* zinc oxide ZnO [Pbca], neutral zinc self-interstitial, 32-atom host supercell: revM06 computed max. energy gap near E_F 3.079 eV, computed HOMO-LUMO energy gap ΔE_HL 3.079 eV; vs lab value: undoped ZnO (P63mc): band gap 3.2 eV (bulk)
* CuPt₂NiAl₄ intermetallic [Pmmm]: optB88-vdW N(E) within ~0.4 eV of E_F 0.304 states/eV per atom, mixing enthalpy with respect to P4/mmm Pt₃NiAl₄ and P4/mmm Cu₃NiAl₄ -16.77 meV/atom
* Y2ZrCo2 [Immm], (100) surface, 7.5 Å film: PBEsol computed band-gap energy 0.00 eV
* RhCo3Pt, (11-20) film, about 8 Å thick, with Ni for the outermost Rh: PBEsol work function φ 4.79 eV
* A15 V₃Al: HISS N(E) within ~0.4 eV of E_F 0.563 states/eV per atom, DOS spin polarization near E_F -35.45 %, maximum local spin moment 0.611 μ_B
* MoRu4Al3 [I4/mmm], (100) surface, 4.2 Å film: HSE06 computed band-gap energy 0.00 eV
* Zr₈Ga₄CN₃ [P-3m1], neutral zirconium vacancy (site 4 of 4), 48-atom host supercell: PBEsol N(E) within ~0.4 eV of E_F 0.372 states/eV per atom
* Sc3Hf2ZrN6 [C2/m]: HSE06 N(E) within ~0.4 eV of E_F 0.197 states/eV per atom
* yttrium rhodium germanide Y₃RhGe₃ [P-1]: PBEsol N(E) within ~0.4 eV of E_F 0.564 states/eV per atom
* FeAl intermetallic [Imma], (110) facet, 9.6 Å thick film: LDA work function φ 4.45 eV
* LiFeAl2O6 [C2/m], (010) surface, 16.8 Å film: PET-OMat-S+D3(BJ) (machine-learned potential) (remark: not the ground state) surface energy 1.66 J m-2
* CaZn4Al2 [I4/mmm], neutral Ca vacancy, 28-atom cell: PBEsol N(E) within ~0.4 eV of E_F 0.340 states/eV per atom
* HfZrV4 [F-43m], Ta substituting for Hf, 1 in 4: HSE06 (remark: doubtful: the cells may differ in a second way, such as a distortion that only some of them made, so their differences needn't come from the stated change) N(E) within ~0.4 eV of E_F 1.468 states/eV per atom
* silver chromium telluride AgCrTe₂ [R-3m], (10-10) facet, 3.4 Å thick film: PBEsol net magnetization 0.79 Bohr magnetons per atom
* CoCu₂Al₂ intermetallic [R3m], silicon at the aluminum position (next to 9 Al and 3 Co), on 1 of 14 sublattice sites: r2SCAN cell length a 2.680 angstrom, c lattice constant 30.79 angstrom, average distance from the impurity site to the 12 nearest atoms 2.645 angstrom, relative change in mean atomic volume -0.625 %
* NaAlSe2 [C2/m], neutral Se vacancy (3-fold site), 32-atom cell, from the pure elements: PET-OMat-S (machine-learned potential) energy of formation 3.20 eV